Ta3VO10 [Pm], N-for-O substitution (site 10 of 10), 10% N doping by GGA-PBEsol → unit-cell edge length a 3.904 Å, unit cell dimension b 3.788 Å, unit-cell edge length c 12.72 Å, average of the 2 shortest interatomic distances from the doping site 1.976 Å, volume change per atom 0.924 %
SrSnMoO6 [P312], neutral O monovacancy, calculated in a cell of 27 atoms by GGA-PBEsol → mean outward relaxation of the nearest neighbours around the defect 0.258 Å, maximum atomic displacement in the host lattice 0.286 Å
ZrCl3 (zirconium trichloride) [P6_3/mcm], neutral Zr monovacancy, Zr-rich environment, 24 atoms per supercell by DFT-LDA (remark: doubtful: it includes the strain energy of another functional's geometry) → defect formation energy 1.65 eV
wurtzite CuI [P63mc], (10-10) surface, 3.7 Å film by PBE+D3 → electron affinity 2.19 eV [experiment: CuI (F-43m): electron affinity = 3 eV]